Simulation summary

compound  symmetry  system  method  remark  shortest Cr nearest-neighbour distance [Å]  largest Cr–ligand distance in the first coordination shell [Å]
Cr1 O2 Pd1  #12  -  GGA-PBE  -  1.981  1.981
CsCrP2Te7  C2  -  GGA-PBE  -  2.673  2.755
Cr1 O6 Re1  #123  at 10 GPa  GGA-PBE  doubtful  1.823  1.828